{"formula": "aqueous association reaction HfF3(H2O)5⁺ + F⁻ = HfF4(H2O)2⁰ + 3 H2O", "xc": "PBE0-D3(BJ)/SMD//B3LYP-D4 with 12 explicit outer waters", "remark": "the same calculation in ωB97M-V/SMD missed its lab check; the method's mean absolute error on like measurements is 2.2 log units", "lg K for complex formation at 25 °C": 7.1}
{"formula": "aluminium", "sg": "#225", "case": "free-standing [110] NW (diameter 2.66 nm), 99 atoms per repeat", "xc": "RPBE on rescaled r²SCAN geometries", "remark": "not checked against measurements", "energy per atom relative to the bulk crystal at 0 K [eV per atom]": 0.132, "(E − E_bulk)/A at 0 K (A the nominal surface area) [J m⁻²]": 0.85}
{"formula": "InGaZnO4 (space group R3m) doped with 1.4×10²¹ cm⁻³ Hf on 11.1% of the Zn sites", "case": "crystal with Ga and Zn in separate layers, periodic array of neutral dopants, at the undoped r2SCAN lattice, no spin-orbit coupling", "xc": "LAK on r²SCAN geometries", "remark": "not checked against measurements", "Fermi energy referenced to the CBM (RBA, dopant-free host, same electron density) [eV]": 1.848, "density of states at the Fermi energy for a rigid-band model of the pristine host with equal electron density [per eV per cm³]": 3.1e+21}
{"formula": "Cu2O(100) surface bearing 5.6 bridging OH groups per nm², representing the native oxide of copper", "case": "reaction O-[C4H12NSi]* + Ru(EtCp)2 → O-Ru(EtCp)* + [C4H12NSi]EtCp (Ru(EtCp)2 = bis(ethylcyclopentadienyl)ruthenium) at a full inhibitor layer of bis(dimethylamino)dimethylsilane (bound by SiMe2(NMe2)2 + H* → SiC4H12N* + C2H7N; 1.4 per nm²), 1.43 nm² cell", "xc": "optB88-vdW//r²SCAN+rVV10", "remark": "not checked against measurements; from a constrained structure, not a true saddle", "TS energy relative to separated reactants [eV]": 3.43, "activation barrier from the adsorbed state [eV]": 4.44}
{"formula": "β-Si3N4(0001) with 6.0 OH/nm² and 6.0 NH/nm²", "case": "reaction O-H* + Hf(MeCp)2Me(OMe) → O-Hf(MeCp)2(OMe)* + CH4 (Hf(MeCp)2Me(OMe) = methoxo(methyl)bis(methylcyclopentadienyl)hafnium), 1.50 nm² cell, gas at 10 Pa", "xc": "transition-state theory on HSE06-D3(BJ)//r²SCAN+rVV10", "remark": "r2SCAN+rVV10 missed its lab check on sticking probabilities; a lower path may exist; the slab has a lower form; with estimated vibrations", "log10 of the site-normalized net reaction rate in s⁻¹ at 150 °C, with competing channels neglected": 1.5, "log10 of the site-normalized net reaction rate in s⁻¹ at 250 °C, with competing channels neglected": 0.8, "log10 of the site-normalized net reaction rate in s⁻¹ at 350 °C, with competing channels neglected": 0.5, "log10 of the site-normalized net reaction rate in s⁻¹ at 450 °C, with competing channels neglected": 0.2}
{"formula": "Si-O bond-breaking reaction of the SiON model cluster Si(NH2)(OH)2-OSiH3 by acid hydrolysis with H3O⁺ as the aqueous etchant", "case": "3 further explicit waters, etchant at 1 mol/L, associative path", "xc": "PBE0-D3(BJ)/SMD//B3LYP-D4", "remark": "this method missed its lab check; the change with temperature is unreliable; probably overstates the barrier, as another protonated group would leave first", "log₁₀(k_TST/s⁻¹) per bond (80 °C, [etchant] = 1 M)": 7.3, "log₁₀(k_TST/s⁻¹) per bond (160 °C, [etchant] = 1 M)": 6.5}
{"formula": "electron-induced heterolytic dissociation Ir(CO)2(NO) → Ir(CO)2⁻ + NO⁺ in the gas phase", "xc": "PBE0-D3(BJ)//ωB97X-D3(BJ)", "remark": "not checked against measurements", "reaction threshold energy from thermochemistry at 0 K [eV]": 9.71}
{"formula": "(B, Y)-codoped w-AlN with B on 16.7% and Y on 16.7% of cation sites", "case": "stress-free, one quasi-random Al32B8Y8N48 cell", "xc": "r2SCAN meta-GGA", "remark": "not checked against measurements", "a-axis length [Å]": 3.225, "unit-cell parameter c [Å]": 4.875}
{"formula": "CHCHCHCHC* -> CCHCHCHC* + H* on γ-TiAl(110) with Al termination", "xc": "harmonic transition-state theory on optB88-vdW//rev-vdW-DF2", "remark": "the same calculation in rev-vdW-DF2 missed its lab check on barriers", "log₁₀ of the forward rate constant k_f (s⁻¹) at 200 °C": 10.3, "log₁₀ of the forward rate constant k_f (s⁻¹) at 300 °C": 10.8, "log₁₀ of the forward rate constant k_f (s⁻¹) at 400 °C": 11.1, "log10 k_b (s⁻¹ per site, unit coverages) at 300 °C": 5.2}
{"formula": "MgF2(110)", "case": "reaction Mg* + 2 F* + Al(CH3)3(g) → Mg vacancy + MgF(CH3)(g) + AlF(CH3)2(g) at a top Mg atom (originally bonded to 5 F), 1.58 nm² cell", "xc": "HSE06-D3(BJ)//r²SCAN+rVV10", "remark": "r2SCAN+rVV10 missed its lab check on which materials etch", "overall reaction energy, normalized per atom removed [eV]": 5.83}
{"formula": "gas-phase reaction V(NMe2)4 + NH3 → V(NH2)(NMe2)3 + HNMe2", "xc": "ωB97M(2)//PBE0-D3(BJ)", "remark": "not checked against measurements; the barrier from the reactants' complex may be much higher", "H_TS − ΣH(separated reactants) at 298 K, one step [kJ/mol]": 64.0}
{"formula": "amorphous In-Ga-O with In:Ga = 1:5", "case": "12 In atoms, defect-free, quenched sample 2", "xc": "r2SCAN meta-GGA", "remark": "not checked against measurements; a learned potential made the glass", "site-averaged In 1s binding energy shift ΔE_B neglecting final-state effects for the 3 atoms with a first coordination shell of 5 O, relative to the overall In average [eV]": 0.04, "site-averaged In 1s binding energy shift ΔE_B neglecting final-state effects for the 9 atoms with a first coordination shell of 6 O, relative to the overall In average [eV]": -0.01}
{"formula": "non-crystalline AlF3", "case": "reaction Al* + 3 F* + HCl(g) → Al vacancy + AlF2Cl(g) + HF(g) at a top Al atom (originally bonded to 5 F), 1.39 nm² cell", "xc": "HSE06-D3(BJ)//r²SCAN+rVV10", "remark": "r2SCAN+rVV10 missed its lab check on which materials etch; one site of one small amorphous model", "overall reaction energy, normalized per atom removed [eV]": 4.08}
{"formula": "amorphous InGaZnO4 quenched at 270 K/ps", "case": "O atom (bonded to 2 In, 1 Ga and 1 Zn at 1.86 to 2.30 Å), defect-free, quenched sample 1", "xc": "r²SCAN with semicore states", "remark": "such values missed their lab check; a learned potential made the glass", "NQCC C_Q for ¹⁷O [MHz]": -2.10}
{"formula": "β-Ga2O3:Sn (C2/m, [Sn] = 6.3×10²⁰ cm⁻³, on 1.67% of Ga sites)", "case": "periodic array of neutral dopants, site beside 6 O, at the undoped r2SCAN lattice, site symmetry m", "xc": "r2SCAN meta-GGA", "remark": "not checked against measurements", "SOC-induced change in E_F − E_CBM (undoped host, rigid-band approximation, same electron concentration) [eV]": 0.000}
{"formula": "Ni adatom on the Al-terminated (111) surface of CsCl-type NiAl", "case": "ideal cut, lowest-energy termination", "xc": "RPBE + transition-state theory with r²SCAN vibrations", "remark": "the same calculation in r2SCAN missed its lab check on pure metals' adatoms; this ideal face wouldn't be stable in equilibrium", "log10 D_defect (cm²/s) at 300 °C": -13.6}
{"formula": "the asymmetric 67° grain boundary (-1 3 -1)/(-2 0 1) in C54 TiSi2", "case": "with a the shortest axis and c the longest", "xc": "DFT (PBEsol)", "remark": "not checked against measurements", "E_GB [J m⁻²]": 1.26}
{"formula": "dissociation of adsorbed CH2CHC into CH2CC* and H* on Al-terminated Al3Ti(110)", "xc": "RPBE//rev-vdW-DF2", "activation barrier relative to the adsorbed reactant [eV]": 1.23}
{"formula": "magnesium monoxide", "case": "complex of a vacant O site and a vacant O site, charge +1, spin 1/2, about D2h symmetry, nucleus: O with 6 Mg at 2.05 to 2.12 Å, 2.09 Å from the atom with the most spin, mean of 4 alike", "xc": "HSE06 hybrid DFT", "Fermi contact hyperfine coupling a_iso of ¹⁷O [MHz]": -6.18, "anisotropic ¹⁷O hyperfine coupling constant b (A∥ = a + 2b) [MHz]": -1.66, "electric quadrupole interaction constant eQV_zz/h of O-17 [MHz]": -0.38, "asymmetry parameter of the electric-field-gradient (EFG) tensor": 0.43, "atomic spin population (Voronoi partitioning) [electrons]": 0.010, "net s-electron spin within the atom's projector augmented-wave sphere [electrons]": 0.001}
{"formula": "gaseous SbH2Me⁺", "case": "doublet, cation of: dihydrido(methyl)antimony", "xc": "ωB97X-D3(BJ)", "Hirshfeld charge on Sb [e]": 0.73, "Hirshfeld atomic charge of each terminal H bound to the Sb centre [e]": 0.05, "methyl ligand Hirshfeld charge q(Me) [e]": 0.17, "integrated spin density on the Sb atom (Hirshfeld partitioning)": 0.79, "Hirshfeld N_α − N_β for each terminal H on the central Sb": 0.05, "Hirshfeld spin population on the methyl ligand": 0.11}
{"formula": "InAl7N8", "sg": "#8", "case": "interstitial W atom, an ordered alloy", "xc": "r2SCAN meta-GGA", "remark": "this charge state isn't settled", "QTAIM charge of the W atom with the defect in the +4 charge state [e]": 1.64, "QTAIM charge of the W atom with the defect in the +3 charge state [e]": 1.36}
{"formula": "amorphous In-Zn oxide (In:Zn = 1:1)", "case": "In atom (bonded to 5 O; to 6 O without the defect; 2.51 Å from the defect) at an O vacancy (charge 0; the missing O was bonded to 3 In and 1 Zn; nearest metals Zn at 1.8 Å, In at 2.0 Å, In at 2.5 Å, In at 2.7 Å and Zn at 2.8 Å)", "xc": "HSE06 on r²SCAN geometries", "remark": "such values missed their lab check, which had only other elements; a learned potential made the glass; the sign means little, as η is near 1", "¹¹⁵In NQCC (C_Q) [MHz]": -168}
{"formula": "substitutional B at the Al site 4.9 Å below the Al/Sc-terminated Al3Sc(111) surface", "xc": "BEEF-vdW on rescaled rev-vdW-DF2 geometries", "remark": "the same calculation in rev-vdW-DF2 missed its lab check on pure metals", "substitution energy E_sub with BH3 gas minus 3/2 H2 as the B reservoir and solid Al as the Al reservoir [eV]": 1.21}
{"formula": "ring-opening reaction of cyclo[C(CC)CCCHCHCH]* to adsorbed CCHCHCHC(C)CC over Mo(321)", "xc": "rev-vdW-DF2", "remark": "this method missed its lab check", "activation barrier relative to the adsorbed reactant [eV]": 0.88}
{"formula": "the reaction CH2CCHC* → CHCCHC* + H* on Al/Ir-terminated IrAl(110)", "xc": "optB88-vdW//rev-vdW-DF2", "remark": "not checked against measurements", "reaction energy at infinite separation of the adsorbed species [eV]": -0.10}
{"formula": "gas-phase dissociation ZnCl(iPr-amd)⁻ → ZnCl⁻ + iPr-amd", "case": "iPr-amd: N,N'-diisopropylacetamidinato", "xc": "ωB97M-V//ωB97X-D3(BJ)", "remark": "not checked against measurements", "ΔE_diss(0 K) [eV]": 1.79}
{"formula": "the transition state of the gas-phase ligand exchange SiF4 + SiH3N(CH3)2 → SiF3N(CH3)2 + SiH3F", "case": "singlet path", "xc": "ωB97X-D3(BJ)", "imaginary-mode wavenumber (magnitude) [1/cm]": 221, "net Hirshfeld charge on the first reactant moiety [e]": -0.18}
{"formula": "4H-carborundum", "sg": "#186", "case": "O substituting for C, 4H polytype, hexagonal (h) C site, charge +2, no free-carrier scattering, 1e20 defects/cm³, averaged over directions", "xc": "r²SCAN + T-matrix and Boltzmann transport", "remark": "this method missed its lab check on dopants that give free carriers; the defect's scattering is probably a little low", "κ_L (300 K, defect IFC perturbation only) [W/(m·K)]": 234}
{"formula": "gas-phase dissociative electron attachment e⁻ + iPrOH → (CH3)2COH⁻ + H", "case": "parent molecule: isopropanol", "xc": "PBE0-D3(BJ)//ωB97X-D3(BJ)", "remark": "not checked against measurements", "reaction threshold energy from thermochemistry at 0 K [eV]": 3.97}
{"formula": "Ru", "sg": "P63/mmc", "case": "adsorbed atomic F on the (0001) surface, unreconstructed, with the B step (close-packed, with a triangular microfacet), on the vicinal (01-19) surface with terraces 10.5 Å wide on average, between A and B steps in turn, one F per 8.1 Å of step, with F in the terrace's middle, in an fcc hollow, bonded to 3 Ru of the terrace", "xc": "DFT (PBEsol)", "perpendicular distance d_⊥ above the bulk-terminated terrace [Å]": 1.57, "d_min(F-Ru) [Å]": 2.23}
{"formula": "post-reaction complex of the ligand exchange TaCl5 + AlI3 → TaCl4I + AlClI2 in the gas phase", "case": "singlet", "xc": "ωB97X-D3(BJ)", "relative entropy at 298 K and 1 bar (vs. separated reactants) [J/(mol K)]": -177.4, "d(Cl–Al) of the additional bond between the reactants [Å]": 2.23, "MBO(Cl–Al) for the additional bond between reactants 1 and 2": 0.73, "net Hirshfeld charge on the first reactant moiety [e]": 0.10}
{"formula": "non-crystalline Si2N2O", "case": "one Ne atom, at one cell's lowest site, centred 2.73 Å from the nearest atom of the undisturbed glass, closest contact Ne to N 2.76 Å, at rest", "xc": "r²SCAN+rVV10", "remark": "a learned potential made the glass", "net Bader charge of the neon atom [e]": -0.03, "maximum host-atom displacement [Å]": 0.04, "glass strain energy [eV]": 0.00}